| Compound | Space group | System | Functional | Remark | Result |
|---|---|---|---|---|---|
| aluminum nitride | - | substitutional Ge impurity at the Al site, net charge 0, electron spin 1/2, roughly Cs local symmetry | HSE06 | this charge is never the stable one | summed spin population Σρ(Al) 0.17 electrons; summed spin population Σρ(Ge) 0.27 electrons; summed spin population Σρ(N) 0.55 electrons |
| theta-aluminum oxide | - | Al vacancy, net charge -1, electron spin 1, Al position with 4 × O at d_avg = 1.77 Å, defect symmetry ≈ C2h | DD-PBE0 on HSE06 geometries | - | summed spin population Σρ(Al) -0.02 electrons; summed spin population Σρ(O) 2.02 electrons |
| hexagonal La2O3 | P-3m1 | Al on La's site, charge +1, spin 1/2, about Cs symmetry | DD-PBE0 on HSE06 geometries | - | summed spin population Σρ(Al) 0.00 electrons; summed spin population Σρ(La) -0.01 electrons; summed spin population Σρ(O) 1.01 electrons |
| silicon | - | complex formed by Co at an interstitial site and substitutional Al, defect charge 0, total spin 1, approximate point group C3v | PBEsol on HSE06 geometries | - | summed spin population Σρ(Al) 0.10 electrons; summed spin population Σρ(Co) 1.29 electrons; summed spin population Σρ(Si) 0.61 electrons |
| zircon-type hafnium orthosilicate | - | substitutional Al impurity at the Si site, net charge 0, electron spin 1/2, roughly Cs local symmetry | r2SCAN on HSE06 geometries | a lower, rearranged state exists | summed spin population Σρ(Al) -0.01 electrons; summed spin population Σρ(Hf) -0.03 electrons; summed spin population Σρ(O) 1.04 electrons; summed spin population Σρ(Si) -0.01 electrons |
| 4H-silicon carbide | - | complex formed by a C vacancy and a substitutional Al impurity at the Si site, 4H phase, S = 1/2 center at the Si h site and C k site, net charge -2 e, local symmetry close to Cs | PBEsol on HSE06 geometries | - | summed spin population Σρ(Al) 0.09 electrons; summed spin population Σρ(C) 0.32 electrons; summed spin population Σρ(Si) 0.59 electrons |
| IGZO | P2/m | complex formed by F at an interstitial site and a substitutional Al impurity at the Ga site, row-wise ordering of Ga and Zn, pseudo-C1 defect with charge q = 0 and electron spin S = 1/2 | HSE06 | - | summed spin population Σρ(Al) 0.00 electrons; summed spin population Σρ(F) 0.04 electrons; summed spin population Σρ(Ga) -0.01 electrons; summed spin population Σρ(In) 0.00 electrons; summed spin population Σρ(O) 0.97 electrons; summed spin population Σρ(Zn) 0.01 electrons |
| disilicon dinitride oxide | Cmc21 | substitutional Al impurity at the Si site, spin-1/2 center with charge 0 and roughly C1 symmetry | r2SCAN on HSE06 geometries | - | summed spin population Σρ(Al) -0.01 electrons; summed spin population Σρ(N) 0.92 electrons; summed spin population Σρ(O) 0.10 electrons; summed spin population Σρ(Si) -0.01 electrons |
| rutile SnO2 | P42/mnm | Al on Sn's site next to a vacancy of O, charge +2, spin 1/2, about Cs symmetry | PBEsol on HSE06 geometries | - | summed spin population Σρ(Al) -0.01 electrons; summed spin population Σρ(O) 1.03 electrons; summed spin population Σρ(Sn) -0.02 electrons |
| argutite (germania) | - | substitutional Al impurity at the Ge site, net charge 0, electron spin 1/2, roughly Cs local symmetry | HSE06 | - | summed spin population Σρ(Al) -0.01 electrons; summed spin population Σρ(Ge) -0.02 electrons; summed spin population Σρ(O) 1.03 electrons |
| ferroelectric orthorhombic hafnia | - | substitutional Al impurity at the Hf site, spin-1/2 center with charge 0 and roughly C1 symmetry | r2SCAN on HSE06 geometries | a lower, rearranged state exists; the electron may be partly the host's own | summed spin population Σρ(Al) -0.01 electrons; summed spin population Σρ(Hf) -0.02 electrons; summed spin population Σρ(O) 1.03 electrons |
| zinc(II) oxide | - | complex formed by a Zn vacancy and a substitutional Al impurity at the Zn site, spin-1/2 center with charge 0 and roughly C1 symmetry | HSE06 | - | summed spin population Σρ(Al) 0.00 electrons; summed spin population Σρ(O) 0.98 electrons; summed spin population Σρ(Zn) 0.02 electrons |